Task: estimate the MACE-MPA-0 (machine-learned potential) result for the (10-10) surface of MgZnSe2 in P63mc (3.6 Å film).
Answer: surface energy per unit area 0.27 J/m^2

Q: What does PBE give for the (10-10) facet of PtCdAl2 in No. 164 (film thickness 14.2 Å) (remark: doubtful: it includes the strain energy of another functional's geometry)?
A: The surface energy per unit area is 1.01 J/m^2.

Task: estimate the MACE-MPA-0 (machine-learned potential) result for the (101) facet of tetrataenite (NiFe) (film thickness 16.5 Å).
Answer: surface energy per unit area 2.27 J/m^2

Q: What does LDA give for the (001) facet of NaSb in No. 14 (film thickness 5.5 Å) (remark: doubtful: it includes the strain energy of another functional's geometry)?
A: The surface energy per unit area is 0.30 J/m^2.

Q: What does r2SCAN give for the (100) facet of PtPdGe2 in No. 31 (film thickness 9.1 Å) (remark: doubtful: it includes the strain energy of another functional's geometry)?
A: The surface energy per unit area is 1.32 J/m^2.

Task: estimate the PBEsol result for the (010) facet of marcasite CrSb2 (film thickness 6.8 Å).
Answer: surface energy per unit area 0.99 J/m^2

Task: estimate the PBE+D3(BJ) result for the (010) facet of GaAlS3 in No. 8 (film thickness 3.6 Å) (remark: doubtful: it includes the strain energy of another functional's geometry).
Answer: surface energy per unit area 0.56 J/m^2

Task: estimate the LDA result for the (100) facet of In2GaP3 in No. 119 (film thickness 4.0 Å) (remark: doubtful: it includes the strain energy of another functional's geometry).
Answer: surface energy per unit area 0.69 J/m^2

Task: estimate the PET-OMAD-S (machine-learned potential) result for the (11-20) facet of MgCdS2 in No. 156 (film thickness 6.1 Å).
Answer: surface energy per unit area 0.50 J/m^2

Q: What does PBEsol give for the (11-20) facet of In2CTe in No. 160 (film thickness 7.9 Å)?
A: The surface energy per unit area is 0.53 J/m^2.

Task: estimate the r2SCAN result for the (100) facet of NbO2 in No. 12 (film thickness 18.4 Å).
Answer: surface energy per unit area 1.51 J/m^2

Q: What does PBE give for the (100) facet of LaSbTe in No. 129 (film thickness 6.6 Å)?
A: The surface energy per unit area is 0.85 J/m^2.

Task: estimate the PET-OMAD-S+D3(BJ) (machine-learned potential) result for the (11-20) facet of ZnSiN2 in No. 160 (film thickness 9.2 Å).
Answer: surface energy per unit area 1.59 J/m^2

Q: What does vdW-DF-cx give for the (10-10) facet of wurtzite GaN in No. 186 (film thickness 5.5 Å) (remark: doubtful: it includes the strain energy of another functional's geometry)?
A: The surface energy per unit area is 1.87 J/m^2.

Q: What does PBE+D3 give for the (110) facet of rock-salt LiCl in No. 225 (film thickness 14.3 Å) (remark: doubtful: it includes the strain energy of another functional's geometry)?
A: The surface energy per unit area is 0.56 J/m^2.

Task: estimate the PBEsol result for the (100) facet of beta-Ga2O3 (film thickness 6.1 Å) (remark: doubtful: it includes the strain energy of another functional's geometry).
Answer: surface energy per unit area 0.62 J/m^2

Q: What does SevenNet-0+D3(BJ) (machine-learned potential) give for the (101) facet of Li4WO4 in No. 87 (film thickness 5.8 Å)?
A: The surface energy per unit area is 0.62 J/m^2.

Task: estimate the PW91 result for the (100) surface of TiGeSi in Fdd2 (4.9 Å film) (remark: doubtful: it includes the strain energy of another functional's geometry).
Answer: surface energy per unit area 1.07 J/m^2

Task: estimate the Stillinger-Weber (force field) result for the (110) facet of HgTe in No. 216 (film thickness 11.7 Å).
Answer: surface energy per unit area 0.42 J/m^2

Q: What does PBE give for the (100) facet of Si3C2Ge in No. 119 (film thickness 9.8 Å) (remark: doubtful: it includes the strain energy of another functional's geometry)?
A: The surface energy per unit area is 0.97 J/m^2.

Task: estimate the LDA result for the (100) facet of Al5P3As2 in No. 44 (film thickness 7.9 Å) (remark: doubtful: it includes the strain energy of another functional's geometry).
Answer: surface energy per unit area 1.03 J/m^2

Q: What does EAM (force field) give for the (110) facet of bcc Fe in No. 229 (film thickness 16.0 Å)?
A: The surface energy per unit area is 1.43 J/m^2.
Measurements on Fe (Im-3m) find a mean surface energy of 2.1 J/m² (generally measured just below the melting point).

Task: estimate the PBEsol result for the (110) facet of Mg2CdZnO4 in No. 99 (film thickness 6.6 Å).
Answer: surface energy per unit area 0.68 J/m^2

Q: What does PBEsol give for the (0001) facet of Rh3Si2 in No. 164 (film thickness 20.2 Å)?
A: The surface energy per unit area is 1.91 J/m^2.

Task: estimate the PBEsol+D3 result for the (11-20) surface of LiAlS2 in P3m1 (9.4 Å film) (remark: doubtful: it includes the strain energy of another functional's geometry).
Answer: surface energy per unit area 0.58 J/m^2

Task: estimate the vdW-DF2 result for the (11-20) facet of VTiCN in No. 160 (film thickness 8.8 Å) (remark: doubtful: it includes the strain energy of another functional's geometry).
Answer: surface energy per unit area 2.35 J/m^2

Q: What does LDA give for the (001) facet of IrPd2NiGe2 in No. 115 (film thickness 19.3 Å) (remark: doubtful: it includes the strain energy of another functional's geometry)?
A: The surface energy per unit area is 1.58 J/m^2.

Task: estimate the r2SCAN result for the (0001) facet of Pt2Si3 in No. 194 (film thickness 18.2 Å).
Answer: surface energy per unit area 1.27 J/m^2

Task: estimate the MACE-MPA-0 (machine-learned potential) result for the (111) facet of PtAg3 in No. 221 (film thickness 4.6 Å).
Answer: surface energy per unit area 0.86 J/m^2

Task: estimate the r2SCAN result for the (100) facet of PdNiGe2 in No. 31 (film thickness 14.3 Å).
Answer: surface energy per unit area 1.36 J/m^2

Q: What does PBEsol give for the (100) facet of Hf2CN in No. 12 (film thickness 9.7 Å) (remark: doubtful: it includes the strain energy of another functional's geometry)?
A: The surface energy per unit area is 3.65 J/m^2.

Task: estimate the PBEsol result for the (100) facet of ScGaO3 in No. 12 (film thickness 6.3 Å).
Answer: surface energy per unit area 0.57 J/m^2